First-principles data

H/Si(001)-(2×1) with ε∥ = +3.0%, reaction H* + H* → H2(g) (recombinative desorption; both atoms leave one Si atom) with both atoms from the first of two neighbouring top atoms that aren't dimerised (SiH-H and SiH-H), 2.51 nm² cell by rev-vdW-DF2//r2SCAN+rVV10 (remark: r2SCAN+rVV10 missed its lab check on barriers; the saddle may be that of another motion) → energy barrier from a local minimum to a saddle point, largest along the path 1.87 eV, reverse reaction barrier, largest minimum-to-saddle-point rise 0.15 eV
Ge(100)-(2×1), with one H on each dimer atom, etch step (*Ge)2Ge(OH)2 + HF(g) → (*Ge)GeF(OH)2 + *GeH (HF breaking the Ge-Ge back bond; once the site has reacted with 1 H2O), 1.28 nm² cell by RPBE//r2SCAN+rVV10 (remark: r2SCAN+rVV10 missed its lab check on barriers) → ΔE‡ relative to the adsorbed reactants 1.80 eV, energy of the transition state with respect to the infinitely separated reactants 1.60 eV, Ea (reverse) 1.34 eV
α-cristobalite SiO2(101) surface with 4.9 single silanol groups/nm², reaction O-H* + Si(OEt)4 + MeNH2 → O-Si(OEt)3* + EtOH + MeNH2 (first ligand exchange), 1.63 nm² cell by RPBE//r2SCAN+rVV10 (remark: r2SCAN+rVV10 missed its lab check on barriers) → barrier height ΔE‡ referenced to the adsorbed reactant state 1.10 eV, barrier height measured from the separated reactants 0.83 eV, reverse energy barrier from the product state before desorption 1.26 eV, overall barrier height including desorption, max(Ej − Ei) over all states i and later states j 1.10 eV
H-terminated Si(001)-(2×1), reaction GeH3(g) + H* → GeH4(g) (abstraction by a radical) at a surface Ge atom next to Ge, 2.36 nm² cell by r2SCAN+rVV10 (remark: this method missed its lab check on barriers; no saddle was found) → barrier height relative to the starting point of the path 0.00 eV, overall barrier height including desorption, max(Ej − Ei) over all states i and later states j 0.21 eV
β-Si3N4(0001) (NH2: 6.0/nm², NH: 6.0/nm²), reaction N-GaMe2* + N2H4 → N-GaMe(NHNH2)* + CH4 (co-reactant's ligand exchange; following N-H* + GaMe3 → N-GaMe2* + CH4; the grafted Ga is bonded to one N and one NH2 of the surface), 1.50 nm² cell by RPBE//r2SCAN+rVV10 (remark: r2SCAN+rVV10 missed its lab check on barriers) → ΔE‡, largest minimum-to-saddle rise 1.63 eV, barrier height measured from the separated reactants 1.34 eV, reverse barrier from an intermediate 2.38 eV